{"compound": "Rb2AuI", "space_group": "#123", "method": "WC", "remark": "without LO-TO splitting", "top zone-centre optical mode [1/cm]": 92}